crystal; symmetry; case; functional; remark; hole eff. mass (directional harmonic avg.) [m_e]
Cu2ScAlO4; R-3m; 1 + 1 superlattice; TASK; doubtful; 1.355